DFT results

We ran HSE06 ΔSCF on an O atom (bonded to 3 Zn at 1.90 to 2.04 Å and 1 Sn at 2.09 Å; bonded to the added Sn; 6.2 Å into the amorphous InGaZn4O7 from the other interface) at Sn on Zn's site with added H (charge +3; 6.2 Å into the amorphous InGaZn4O7 from the interface) in a stack of a-Al2O3 on a-InGaZn4O7 (remark: atoms' shifts narrowly missed their lab check; one small model of the interface; includes a wider rearrangement of the stack) and found that its core-level O 1s binding-energy shift (relative to the same atom without the defect) is 1.04 eV.

When an O atom (bonded to 1 Si at 1.57 Å and 1 Hf at 1.96 Å with an angle of 158°; 4.3 Å from the defect's centre; 0.8 Å into the amorphous SiO2 from the interface) at interstitial H (charge -1; 0.5 Å into the amorphous SiO2 from the interface) in a stack of (001)-oriented monoclinic HfO2 on amorphous SiO2 is calculated with r2SCAN ΔSCF on HSE06 geometries (remark: atoms' shifts narrowly missed their lab check; one small model of the interface), the core-level O 1s binding-energy shift (relative to the same atom without the defect) is -0.25 eV.

When an O atom (of a hydroxyl; neighbours Ga at 1.88 Å (which has 4 O), Ga at 1.92 Å (5 O); H at 0.981 Å; 0.98 Å from the defect) at interstitial H (charge +1; as a hydroxyl; nearest metals Ga at 2.4 Å, Ga at 2.6 Å, Ga at 2.8 Å, In at 3.1 Å and Zn at 3.1 Å) in amorphous phase of In-Ga-Zn-O with 2:1:1 cation stoichiometry is calculated with r2SCAN ΔSCF (remark: a learned potential made the glass; without the cell's charged background, about 0.2 eV higher per unit of positive charge), the core-level O 1s binding-energy shift (relative to its element's mean in the defect-free film) is 2.16 eV.

When an O atom (of a hydroxyl; neighbours Ga at 1.88 Å (which has 5 O), Zn at 2.09 Å (5 O); H at 0.966 Å; 0.97 Å from the defect) at interstitial H (charge -1; as a hydroxyl; nearest metals Ga at 2.4 Å, Zn at 2.7 Å, Ga at 2.7 Å, Ga at 3.0 Å and Zn at 3.1 Å) in amorphous Ga-Zn oxide (Ga:Zn = 2:1) is calculated with r2SCAN ΔSCF (remark: a learned potential made the glass; metals trap two of the electrons; without the cell's charged background, about 0.2 eV higher per unit of positive charge), the core-level O 1s binding-energy shift (relative to its element's mean in the defect-free film) is 0.70 eV.

When an O atom (neighbours Zn at 1.80 Å (which has 3 O), Ga at 1.91 Å (4 O), Zn at 2.08 Å (4 O); 2.21 Å from the defect) at an O vacancy (charge +2; the missing O was bonded to 1 Ga and 3 Zn; nearest metals Ga at 2.0 Å, Zn at 2.1 Å, Zn at 2.6 Å, Zn at 2.7 Å and Ga at 3.2 Å) in amorphous Ga-Zn oxide (Ga:Zn = 1:5) is calculated with r2SCAN ΔSCF (remark: not checked against measurements; a learned potential made the glass; without the cell's charged background, about 0.2 eV higher per unit of positive charge), the core-level O 1s binding-energy shift (relative to its element's mean in the defect-free film) is 0.87 eV.

We ran HSE06 ΔSCF on an O atom (bonded to 1 Si at 1.60 Å and 1 Hf at 2.04 Å with an angle of 124°; 2.7 Å from the defect's centre; 0.5 Å into the amorphous SiO2 from the SiO2/HfO2 interface nearest the channel's upper face) at interstitial O (charge -2; 3.1 Å into the amorphous SiO2 from the SiO2/HfO2 interface nearest the channel's upper face) in a stack of HfO2-on-SiO2 dielectric stack on the (001) surface of silicon (remark: atoms' shifts narrowly missed their lab check; one small model of the interface; includes a wider rearrangement of the stack; atoms move off their sites) and found that its core-level O 1s binding-energy shift (relative to the same atom without the defect) is -2.00 eV.

We ran LAK ΔSCF on r2SCAN geometries on an O atom (of a hydroxyl; neighbours Ga at 1.92 Å (which has 4 O), Zn at 2.12 Å (4 O), Zn at 2.34 Å (5 O); H at 0.974 Å; 0.97 Å from the defect) at interstitial H (charge -1; as a hydroxyl; nearest metals Zn at 2.5 Å, Ga at 2.5 Å, Zn at 2.6 Å, Zn at 2.7 Å and Zn at 3.0 Å) in amorphous Ga-Zn oxide (Ga:Zn = 1:2) (remark: a learned potential made the glass; metals trap two of the electrons, and in HSE06 such forms are almost never as stable as charge +1; includes a lasting rearrangement of the glass; without the cell's charged background, about 0.2 eV higher per unit of positive charge) and found that its core-level O 1s binding-energy shift (relative to its element's mean in the defect-free film) is 1.65 eV.

We ran r2SCAN ΔSCF on an O atom (neighbours Ga at 1.97 Å (which has 4 O), Zn at 1.97 Å (4 O), Ga at 1.98 Å (4 O), Zn at 2.13 Å (4 O); 2.61 Å from the defect) at an O vacancy holding two H (charge 0; as two H on metals; the missing O was bonded to 2 Ga and 1 Zn; nearest metals Ga at 1.8 Å, Zn at 2.0 Å, Zn at 3.0 Å, Zn at 3.1 Å and Ga at 3.2 Å) in amorphous Ga-Zn oxide (Ga:Zn = 1:1) (remark: not checked against measurements; a learned potential made the glass; includes a lasting rearrangement of the glass) and found that its core-level O 1s binding-energy shift (relative to its element's mean in the defect-free film) is 0.44 eV.

We ran HSE06 ΔSCF on an O atom (bonded to 3 Si at 1.72 to 1.83 Å; 4.4 Å from the defect's centre; 3.5 Å into the amorphous SiO2 from the interface at the C face (000-1) of 4H-SiC) at an O vacancy (charge +2; 4.3 Å into the amorphous SiO2 from the interface at the C face (000-1) of 4H-SiC) in a stack of SiO2 (nitrided) on SiC (4H polytype, polar planes) (remark: atoms' shifts narrowly missed their lab check; one small model of the interface; atoms move off their sites) and found that its core-level O 1s binding-energy shift (relative to the same atom without the defect) is 3.42 eV.

When an O atom (neighbours Ga at 1.83 Å (which has 3 O), Ga at 1.87 Å (4 O), In at 2.22 Å (5 O); 2.12 Å from the defect) at an O vacancy holding one H (charge +1; as H on metal; the missing O was bonded to 1 In and 2 Ga; nearest metals Ga at 1.6 Å, Ga at 2.0 Å, In at 2.5 Å, Ga at 3.3 Å and Ga at 3.6 Å) in amorphous oxide of In and Ga in the atomic ratio 1:5 is calculated with HSE06 ΔSCF on r2SCAN geometries (remark: not checked against measurements; a learned potential made the glass; without the cell's charged background, about 0.2 eV higher per unit of positive charge), the core-level O 1s binding-energy shift (relative to its element's mean in the defect-free film) is 0.31 eV.

We ran r2SCAN ΔSCF on an O atom (of a hydroxyl; neighbours Zn at 2.01 Å (which has 4 O), In at 2.16 Å (5 O); H at 0.966 Å; 0.97 Å from the defect) at interstitial H (charge -1; as a hydroxyl; nearest metals Zn at 2.7 Å, In at 2.7 Å, In at 3.1 Å, Zn at 3.2 Å and Ga at 3.3 Å) in amorphous phase of In-Ga-Zn-O with 1:4:1 cation stoichiometry (remark: a learned potential made the glass; metals trap two of the electrons, and in HSE06 such forms are almost never as stable as charge +1; without the cell's charged background, about 0.2 eV higher per unit of positive charge) and found that its core-level O 1s binding-energy shift (relative to its element's mean in the defect-free film) is 0.54 eV.

When an O atom (bonded to 1 H at 0.97 Å and 2 Al at 1.81 to 1.89 Å; bonded to the added H; 3.1 Å into the amorphous Al2O3 from the interface at the Ga face (0001) of GaN) at an O vacancy with added H (charge +3; 2.7 Å into the amorphous Al2O3 from the interface at the Ga face (0001) of GaN) in a stack of Al2O3 on (0001) GaN is calculated with r2SCAN ΔSCF on HSE06 geometries (remark: atoms' shifts narrowly missed their lab check; one small model of the interface; the glass has partly ordered; includes a wider rearrangement of the stack; atoms move off their sites; the passivant doesn't stay bonded at the defect), the core-level O 1s binding-energy shift (relative to the mean line inside the amorphous Al2O3 without the defect) is 3.26 eV.